Compound, Space group, System, Theory, Remark, Result
bare (001) surface of monoclinic HfO2, -, "etch step Br2(g) → Br (on 1 Hf and 1 O) + Br (on 2 Hf) (Br2 breaking its Br-Br bond), 1.06 nm² supercell", RPBE//r²SCAN+rVV10, "not checked against measurements; the surface is metastable, as it has a lower form", "adsorption energy of the reactant in the initial state, negative when bound -0.34 eV; E(product) − E(separated reactants) -0.16 eV"
O vacancy in a-InGaZnO4, -, -, HISS, a learned potential made the glass; not checked against measurements, "inter-sample standard deviation of the long-range activation barrier for migration from the deepest site, charge state +2 0.21 eV"
"thermal ALD of MoSi2 on Si-terminated tetragonal MoSi2(112) from MoCl4, then SiCl4, then H2", -, "doses: 10 Pa for 2 s then 100 Pa for 10 s then 100 Pa for 10 s, with 5 s purges", a mean-field microkinetic model on rev-vdW-DF2 (worse than guessing on published processes), "this model missed its lab check; some by-products' volatility is assumed; self-limited growth, off the film's composition", "net GPC (Mo, 400 °C) 0.70 atoms/nm²; net GPC (Si, 400 °C) 0.00 atoms/nm²"
"isolated Sb atom on defective free-standing ML 1T-PtSe2 (one V_Se, upper Se sublayer)", -, "adsorption geometry, approach from the underside", r²SCAN+rVV10, -, Q_B(Sb) 0.74 e; μ_Sb (Hirshfeld) 0.39 Bohr magnetons; total spin magnetic moment 1 Bohr magnetons; minimum Sb–Se separation 2.54 Å; minimum Sb–Pt separation 2.64 Å
clean TiSi2(001) with the C54 structure, -, "reaction Ru(tmm)(CO)3 → Ru(tmm)(CO)2* + CO* (Ru(tmm)(CO)3 = tricarbonyl(trimethylenemethane)ruthenium) at a full inhibitor layer of 3-hexyne (bound by hexyne → C6H9* + H*; 2.6 per nm²), less one molecule per cell,, in-plane cell area 1.57 nm², pressure of the gas 10 Pa", transition-state theory on r²SCAN+rVV10, not checked against measurements; the slab has a lower form; with estimated vibrations, "log₁₀ of the forward reaction rate per surface site (s⁻¹) at 250 °C, back reaction ignored 4.2"
amorphous SiO2 surface with an OH density of 4.1 nm⁻², -, "reaction Al(iBu)3 → AlC8H18* + C4H9* (Al(iBu)3 = triisobutylaluminium), surface cell area 1.45 nm²", ωB97M-V//r²SCAN+rVV10, not checked against measurements; one patch of a glass that a learned potential made; the slab has a lower form, "annealed-surface reaction energy, separated reactants to adsorbed products -2.03 eV"
fcc iridium, "Fm-3m, No. 225", "Co_{Ir}–V_{Ir}, most stable configuration on the diffusion path", PBEsol, this method missed its lab check, "lowest eigenvalue of the elastic dipole tensor (positive for lattice expansion) -20.4 eV; middle principal value of the elastic dipole tensor P_ij (positive = expands the crystal) -20.4 eV; P_1 (elastic dipole principal values ordered P_1 ≥ P_2 ≥ P_3, positive for dilatation of the crystal) -18.4 eV"
gas-phase dissociative ionization e⁻ + RhCp(CO)(PF3) → RhCp(PF3)⁺ + CO + 2 e⁻, -, -, r²SCAN-D4//ωB97X-D3(BJ), not checked against measurements, thermochemical onset at 0 K 9.45 eV
"Ti–Co pair (neutral atoms, isolated)", -, "state: lowest found, energy reference: free atoms", scalar-relativistic PBE0, not checked against measurements, pair potential V(r) at r = 0.5 Å 1063.9 eV; pair potential V(r) at r = 0.6 Å 535.4 eV; pair potential V(r) at r = 0.7 Å 283.7 eV; pair potential V(r) at r = 0.8 Å 158.6 eV; pair potential V(r) at r = 0.9 Å 91.55 eV; pair potential V(r) at r = 1 Å 52.69 eV
Σ73 (1 1 12)[1-10] symmetric tilt grain boundary in bcc Ta, -, -, r2SCAN, -, maximum interstitial hole radius (hole center to nearest nucleus) 2.06 Å
a stack of Si3N4 on the polar faces of Al0.25Ga0.75N, -, "interface 1, the metal face, (0001), of Al0.25Ga0.75N against Si3N4", HSE06, one small model of the interface; this method missed its lab check, ΔE_v (Al0.25Ga0.75N VBM − a-Si3N4 VBM) -0.73 eV; ΔE_C = E_C(a-Si3N4) − E_C(Al0.25Ga0.75N) 1.45 eV
gas-phase reaction SbH2(NEtMe) → SbH + HNEtMe, -, -, ωB97M(2)//PBE0-D3(BJ), not checked against measurements, reaction enthalpy at 298 K 76.3 kJ/mol
a-In-Ga-O (In:Ga = 2:1) containing an H_i defect, -, "N = 180 atoms, sample 2", HISS + transition-state theory with r²SCAN prefactors, "a learned potential made the glass; the activation energy is too high, to judge by measurements", lg(D / cm² s⁻¹) at 100 °C for q = +1 -17.7; lg(D / cm² s⁻¹) at 200 °C for q = +1 -14.2; lg(D / cm² s⁻¹) at 300 °C for q = +1 -11.9; lg(D / cm² s⁻¹) at 400 °C for q = +1 -10.4
formation of MoO(NH)* and HCl* from MoO(HCl)(NH)* on the Mo/N-terminated (001) facet of β-phase Mo2N, -, -, optB88-vdW//rev-vdW-DF2, "the same calculation in rev-vdW-DF2 missed its lab check; the barrier may be far too high, as the path may not begin at the reactant's lowest pose; only an estimate, as no saddle converged", activation energy from the adsorbed reactant 0.93 eV
reaction H2* + F* → HF* + H* on Mo(110) precovered with 8.0 O per nm², -, supercell area of 1.12 nm², rev-vdW-DF2, this method missed its lab check on clean surfaces' barriers, activation barrier with respect to the separately adsorbed reactants 0.88 eV; reverse activation barrier from the separately adsorbed products 0.51 eV
reaction Rh(EtCp)(chd)(g) + 26 HCOOH(g) → Rh(s) + 39 CO(g) + 43/2 H2(g) + 13 H2O(g), -, "chd: 1,3-cyclohexadiene", r²SCAN+rVV10//rev-vdW-DF2, "this method missed its lab check, putting depositions too far uphill", "ΔE_rxn (electronic) 45.76 eV; ΔG_rxn (200 °C, each gas at 1 bar) 7.60 eV; ΔG_rxn (300 °C, each gas at 1 bar) 1.02 eV; ΔG_rxn (400 °C, each gas at 1 bar) -5.58 eV"